Calculated properties

Sn4Ru in #68, (010)-oriented surface, t_film = 11.8 Å by PBEsol -> density of states within about 0.2 eV of the Fermi level 0.699 states/eV per atom
AuPd3Fe2 in #123, (110)-oriented surface, t_film = 5.8 Å by HSE06 (remark: doubtful) -> density of states within about 0.2 eV of the Fermi level 0.293 states/eV per atom, spin polarisation near the Fermi level -22.48 %
SnSi3C in Imm2, (010) surface, 7.5 Å film by PBEsol -> density of states within about 0.2 eV of the Fermi level 0.250 states/eV per atom
Co2CaSi2, (100) thin film, ≈10 Å thick, Co → Ni substitution at the outermost Co sites by r²SCAN -> density of states within about 0.2 eV of the Fermi level 0.561 states/eV per atom
Cu7Al3 in C2/m, (100) surface, 19.2 Å film by TASK -> density of states within about 0.2 eV of the Fermi level 0.264 states/eV per atom
SnPdRh2 in #139, (100)-oriented surface, t_film = 8.1 Å by PBEsol -> density of states within about 0.2 eV of the Fermi level 1.212 states/eV per atom
Sn4AuNi in #14, (001)-oriented surface, t_film = 13.2 Å by rev-vdW-DF2 (remark: doubtful) -> density of states within about 0.2 eV of the Fermi level 0.567 states/eV per atom
In3Sr2Ba, (101) thin film, around 8 Å thick, {310} surface in the parent cubic setting by TASK -> density of states within about 0.2 eV of the Fermi level 0.516 states/eV per atom